Calculated properties

When a surface O atom (bonded to 2 Hf, and to Hf of the adsorbate; 0.8 Å below the adsorbate-free surface's top heavy atom) beside reacted Hf(NEtMe)4 (turned into C12H33HfN4 (with H from the slab, on O)) on a-HfO2 (6.7 OH/nm²) (adsorption density 0.42 nm⁻²) is calculated with r2SCAN ΔSCF on r2SCAN+rVV10 geometries (remark: its lab check passed, but had no case like this; one small patch, and a learned potential made the glass; other products may be lower), the binding energy Eb of the oxygen 1s level with respect to the vacuum level of the surface without adsorbates (calibrated to one measured line) is 534.45 eV, the ΔBE(O 1s) vs. the substrate peak is 0.10 eV, the O 1s initial-state shift vs. the substrate line is 0.02 eV and the ΔBE_final(O 1s) vs. substrate peak is 0.08 eV.
We ran DFT-HSE06 on B on Si's site next to Si on N's site in β-Si3N4 (P63/m) (on the N site with 3 Si neighbours at a mean 1.73 Å, net spin 0 μB at charge +2 and 1 μB at charge +1) and found that its configuration coordinate displacement ΔQ for the +2/+1 transition is 2.83 amu^½ Å and its maximum atomic displacement between charge states +2 and +1 is 0.32 Å.
We ran optB88-vdW on rev-vdW-DF2 geometries on an ordered monolayer of the carboxylic acid C7H6O2 (R-COOH → RCOO* + ½ H2, R = phenyl) on Ti(0001) (clean surface) (Γ = 3.37 molecules nm⁻², 1/cell) (remark: not checked against measurements; r2SCAN+rVV10's magnetism here may be an artefact; noisy by about 0.05 eV) and found that its bare-surface work function Φ0 is 4.58 eV.
We ran RPBE//rev-vdW-DF2 on the reaction RuCp2* → Ru(cyclo[CCHCHCHCH])(Cp)* + H* on Ru(10-15) precovered with 8.9 NH per nm² (slab cell with a surface area of 1.69 nm²) (remark: the reactant is unbound in this method, so this means little) and found that its transition-state energy relative to the adsorbed reactant is 0.96 eV.
When an O atom (bonded to 3 In at 2.07 to 2.15 Å) in amorphous InGaZnO_x (In/Ga/Zn molar ratio 3/1/1) (defect-free, melt-quenched sample 6) is calculated with r2SCAN with semicore states (remark: such values missed their lab check; a learned potential made the glass), the nuclear quadrupole coupling constant C_Q of ¹⁷O is 5.44 MHz.
We ran rev-vdW-DF2//r2SCAN+rVV10 on the reaction Al* + 3 F* + 2 H2(g) → Al vacancy + AlH2F(g) + 2 HF(g) at a top Al atom (originally bonded to 6 F) on α-AlF3(01-12) at its sixfold site (1.92 nm² cell) (remark: r2SCAN+rVV10 missed its lab check on which materials etch) and found that its energy of the overall reaction per atom removed is 8.10 eV.
We ran rev-vdW-DF2 on Ru(CO) on the mixed aluminum/ruthenium-terminated RuAl (110) surface (remark: some starts fell apart, so it may be short-lived) and found that its shortest interfacial Ru–Al bond, adsorbate Ru to surface Al is 2.44 Å, its shortest Ru(adsorbate)–Ru(surface) bond length is 2.54 Å, its shortest interfacial C–Ru bond, adsorbate C to surface Ru is 2.02 Å, its shortest interfacial C–Al bond, adsorbate C to surface Al is 2.30 Å, its shortest interfacial O–Ru bond, adsorbate O to surface Ru is 2.28 Å and its d_Ru–C of the adsorbed species is 1.98 Å.
We ran optB88-vdW on rev-vdW-DF2 geometries on an ordered monolayer of the alcohol C4H10O (R-OH → RO* + ½ H2, R = butyl) on bare Al(111) (3.63 molecules per nm², 1 per cell) (remark: this kind of calculation missed its lab check; such changes were mostly too negative; noisy by about 0.05 eV; a thicker slab binds a little more weakly) and found that its work function change upon coating is -1.41 eV.
We ran DFT-r2SCAN on a tin vacancy defect (VSn) in rutile tin(IV) oxide (net magnetization 2 μB (q = -2), 1 μB (q = -3)) (remark: one charge is never the lowest (negative U); such energies were too low in their lab check) and found that its vertical optical ionization energy, electron to the conduction band, initial charge state -3 is 0.91 eV and its vertical photoluminescence energy for hole capture at charge -3 is 0.87 eV.
When the band of the Si-O stretch of OH bonded to Ru and Si (mixed with the Si-O stretch of OH bonded to Si; one mode per cell) at the reacting site before the step O-H* + O-Ru(C5H5)* → (O)2Ru* + CpH (earlier: RuCp2 binds at O-H and loses Cp as CpH) on amorphous SiO2 with a surface OH density of 4.1 nm⁻² (1.5 nm² per periodic cell) is calculated with r2SCAN+rVV10 (remark: such values missed their lab check in r2SCAN+rVV10; one small patch, and a learned potential made the glass), the harm. freq. is 913 cm-1.
We ran RPBE//rev-vdW-DF2 on the reaction MoO2Cl2(g) + 10 SiH2Cl2(g) → MoSi2(s) + 5 SiHCl3(g) + SiCl2(g) + 2 SiO(g) + 5 H2(g) + 5 HCl(g) (remark: this method missed its lab check, putting depositions too far uphill) and found that its reaction energy from total electronic energies is 5.51 eV, its ΔG at 200 °C with each gas at 1 bar is 1.36 eV, its ΔG at 300 °C with each gas at 1 bar is 0.58 eV and its ΔG at 400 °C with each gas at 1 bar is -0.21 eV.
We ran r2SCAN+rVV10//rev-vdW-DF2 on the dissociation of adsorbed HCOOH into adsorbed COOH and H on F-precovered Mo(321) (10.8 F atoms per nm²) (slab cell with a surface area of 1.11 nm²) (remark: the same calculation in rev-vdW-DF2 missed its lab check on clean surfaces' barriers; any barrier to entering the layer is left out) and found that its transition-state energy referenced to the vapour-phase reactant is -0.24 eV.
When S on C's site next to interstitial C in C (Fd-3m) (in its lowest form at each charge) is calculated with DFT-HSE06, the transition level ε(2+/1+) measured from the VBM is 0.49 eV, the pressure coefficient of the energy separation from the VBM up to the (+2/+1) level is 0 meV/GPa and the pressure coefficient of the (+2/+1) transition level relative to the conduction band, as depth below the CBM is 5 meV/GPa.
We ran transition-state theory on r2SCAN+rVV10 on the reaction N-H* + ZnEt2 → N-ZnEt* + C2H6 (first ligand exchange) on TiN(111), with a full layer of NH in the places of the next N (in-plane supercell area 0.93 nm²) (remark: this method missed its lab check on barriers) and found that its log₁₀ of the first-order rate constant for reaction from the adsorbed state, in s⁻¹, at 100 °C is 5.3, its log₁₀ of the first-order rate constant for reaction from the adsorbed state, in s⁻¹, at 200 °C is 6.7, its log₁₀ of the first-order rate constant for reaction from the adsorbed state, in s⁻¹, at 300 °C is 7.6 and its log₁₀ of the first-order rate constant for reaction from the adsorbed state, in s⁻¹, at 400 °C is 8.3.
We ran DFT-r2SCAN on a silver substitutional on gallium (AgGa) in CuAu-I ordered In0.5Ga0.5As (No. 115) (alternating In and Ga (001) planes (real alloy largely random), charge state 0) (remark: such values missed their lab check, which had only other elements; the ground state's spin is unsure; one k-point can split like atoms by about 0.3 eV) and found that its initial-state In 3d core-level binding energy shift relative to the pristine crystal, averaged over 2 atoms at 4.1 Å from the defect center (lower value of 2 inequivalent site types at that distance) is -0.08 eV, its indium 3d initial-state chemical shift in binding energy, referenced to the perfect lattice and averaged over the 4 atoms in the higher-valued of 2 distinct sets lying 4.1 Å from the centre of the defect is -0.01 eV, its initial-state chemical shift of the In 3d binding energy with respect to the defect-free host, averaged over 2 atoms located 4.2 Å from the center of the defect is -0.09 eV, its Ga 2p initial-state CLS (binding-energy scale, perfect-crystal reference) of one atom at a distance of 4.2 Å from the defect centre is -0.19 eV and its initial-state chemical shift of the Ga 2p binding energy with respect to the defect-free host, averaged over 3 atoms located 4.3 Å from the center of the defect is -0.24 eV.
We ran HISS on H interstitial near the Si(001) interface with HfSiO4 (amorphous HfSiO4 side, 0.2 Å from Si/HfSiO4 interface 1 at the upper Si(001) face, +1 charge state bonded to 1 Si, -1 state to 1 Si) (remark: one site in one model; shallow levels aren't counted) and found that its charge state stable for all Fermi levels in the Si band gap is 1 e.